tetragonal hafnium orthosilicate (HfSiO<sub>4</sub>) (space group No. 141) was studied in PET-MAD-S 1.6 (machine-learned potential), where its lowest ω<sub>opt</sub>(Γ) (< 0 if imaginary) equals 135.9 cm-1. Within PBE+D3(BJ), GaS (space group R-3m) (-3% uniaxial strain along [1-100]) is found to have a lowest ω<sub>opt</sub>(Γ) (< 0 if imaginary) of 69.02 cm-1. Within PET-OMat-S+D3(BJ) (machine-learned potential), hexagonal ordered In<sub>0.5</sub>Ga<sub>0.5</sub>Se<sub>0.5</sub>Te<sub>0.5</sub> (space group No. 187) (+0.5% biaxial strain parallel to (0001)) is found to have a lowest ω<sub>opt</sub>(Γ) (< 0 if imaginary) of 17.45 cm-1. Within PET-OMat-S (machine-learned potential), orthorhombic MnFe<sub>3</sub>Co<sub>2</sub>Ni<sub>2</sub> (space group No. 69) is found to have a lowest ω<sub>opt</sub>(Γ) (< 0 if imaginary) of -95.23 cm-1. Within PBE+D3(BJ), rhombohedral Mg<sub>2</sub>PI (space group No. 160) (lattice fixed to that of Mg<sub>2</sub>AsI) is found to have a lowest ω<sub>opt</sub>(Γ) (< 0 if imaginary) of 53.78 cm-1. Within PET-MAD-S 1.6 (machine-learned potential), trigonal Ta<sub>5</sub>NbC<sub>6</sub> (space group No. 164) is found to have a lowest ω<sub>opt</sub>(Γ) (< 0 if imaginary) of 67.56 cm-1. MgSnN2 (space group Pna21) was studied in PBEsol, where its lowest ω<sub>opt</sub>(Γ) (< 0 if imaginary) equals 107.9 cm-1. Within rigid-ion Morse (force field), trigonal CaZn<sub>5</sub>O<sub>6</sub> (space group No. 156) is found to have a lowest ω<sub>opt</sub>(Γ) (< 0 if imaginary) of 26.13 cm-1. rhombohedral SnGe<sub>2</sub>C<sub>2</sub> (space group No. 160) was studied in PET-OMAD-S (machine-learned potential), where its lowest ω<sub>opt</sub>(Γ) (< 0 if imaginary) equals -37.48 cm-1. Within PBEsol, rhombohedral ordered SnS<sub>0.5</sub>Se<sub>0.5</sub> (space group No. 166) is found to have a lowest ω<sub>opt</sub>(Γ) (< 0 if imaginary) of 34.43 cm-1. PbSi5C3Ge3 (space group P3m1) was studied in PET-OMat-S (machine-learned potential), where its lowest ω<sub>opt</sub>(Γ) (< 0 if imaginary) equals 43.42 cm-1. trigonal ordered In<sub>0.5</sub>Al<sub>0.5</sub>Sb (space group No. 156) (uniaxial [11-20] strain of +2%) was studied in PBEsol, where its lowest ω<sub>opt</sub>(Γ) (< 0 if imaginary) equals 34.40 cm-1. Within PBEsol+D3, tellurium-I (-3% biaxial strain parallel to (0001)) is found to have a lowest ω<sub>opt</sub>(Γ) (< 0 if imaginary) of 57.83 cm-1. Within r2SCAN, triclinic ordered Si<sub>0.5</sub>Ge<sub>0.5</sub> (space group No. 1) is found to have a lowest ω<sub>opt</sub>(Γ) (< 0 if imaginary) of 102.7 cm-1. Within PET-OMat-S (machine-learned potential), tetragonal CaCdSn<sub>2</sub> (space group No. 123) (+2.4% (001) biaxial strain, out-of-plane dimension fixed) is found to have a lowest ω<sub>opt</sub>(Γ) (< 0 if imaginary) of 30.21 cm-1. orthorhombic TiTa<sub>2</sub>WAl<sub>8</sub> (space group No. 44) was studied in PET-OMAD-S (machine-learned potential), where its lowest ω<sub>opt</sub>(Γ) (< 0 if imaginary) equals 74.05 cm-1. Within PBE, TaAl (space group P4/mmm) is found to have a lowest ω<sub>opt</sub>(Γ) (< 0 if imaginary) of 208.2 cm-1. cubic Ba<sub>2</sub>ZrSnO<sub>6</sub> (space group No. 225) was studied in PBE, where its lowest ω<sub>opt</sub>(Γ) (< 0 if imaginary) equals 68.13 cm-1, its average ε<sub>∞</sub> equals 4.632, its orientationally averaged refractive index in the long-wavelength limit equals 2.152 and its birefringence (n<sub>e</sub> − n<sub>o</sub>) equals 0.000. Within SevenNet-l3i5 (machine-learned potential), hexagonal CeHgSn (space group No. 186) is found to have a lowest ω<sub>opt</sub>(Γ) (< 0 if imaginary) of 43.04 cm-1. Within PBE, cubic LiMg<sub>2</sub>Pt (space group No. 225) (+1% (001) biaxial strain, out-of-plane dimension fixed) is found to have a lowest ω<sub>opt</sub>(Γ) (< 0 if imaginary) of 144.5 cm-1. tetragonal CdSbAlS<sub>4</sub> (space group No. 82) was studied in PET-OMAD-S (machine-learned potential), where its lowest ω<sub>opt</sub>(Γ) (< 0 if imaginary) equals 47.56 cm-1. Within PBE, cubic Cs<sub>2</sub>CuGaI<sub>6</sub> (space group No. 225) is found to have a lowest ω<sub>opt</sub>(Γ) (< 0 if imaginary) of -52.60 cm-1. Within CHGNet 0.3.0 (machine-learned potential), tetragonal Bi<sub>2</sub>YAlO<sub>6</sub> (space group No. 123) is found to have a lowest ω<sub>opt</sub>(Γ) (< 0 if imaginary) of -315.9 cm-1. Within PBEsol, YNbO4 (space group P-4m2) is found to have a lowest ω<sub>opt</sub>(Γ) (< 0 if imaginary) of -191.7 cm-1. Within PBEsol, SnSiC2 (space group R3m) (+0.8% biaxial strain in the (0001) plane) is found to have a lowest ω<sub>opt</sub>(Γ) (< 0 if imaginary) of 167.8 cm-1. rhombohedral copper(I) gallium oxide (CuGaO<sub>2</sub>) (space group No. 160) was studied in SevenNet-l3i5 (machine-learned potential), where its lowest ω<sub>opt</sub>(Γ) (< 0 if imaginary) equals 65.99 cm-1. trigonal Cd<sub>3</sub>Hg<sub>3</sub>S<sub>4</sub>Se<sub>2</sub> (space group No. 156) was studied in Stillinger-Weber (force field), where its lowest ω<sub>opt</sub>(Γ) (< 0 if imaginary) equals 29.54 cm-1. rhombohedral LaSbFe<sub>2</sub>O<sub>6</sub> (space group No. 155) was studied in PET-OMat-S (machine-learned potential), where its lowest ω<sub>opt</sub>(Γ) (< 0 if imaginary) equals -156.5 cm-1. Within PBE+D3(BJ), monoclinic SnSSe (space group No. 10) (remark: doubtful: the pseudopotential, basis or grid may have caused an error) is found to have a lowest ω<sub>opt</sub>(Γ) (< 0 if imaginary) of 61.67 cm-1. wurtzite AlN (space group P63mc) (at 3 GPa) was studied in PBE, where its lowest ω<sub>opt</sub>(Γ) (< 0 if imaginary) equals 236.5 cm-1 and its average ε<sub>∞</sub> equals 4.520. As measured, AlN (P63mc) at ambient pressure has an electronic permittivity of 4.6. Within PBEsol, alpha-rhombohedral elemental boron is found to have a lowest ω<sub>opt</sub>(Γ) (< 0 if imaginary) of 488.7 cm-1. Within MACE-MPA-0 (machine-learned potential), rhombohedral PdAg<sub>4</sub>Cd<sub>2</sub>Au (space group No. 166) is found to have a lowest ω<sub>opt</sub>(Γ) (< 0 if imaginary) of 48.62 cm-1.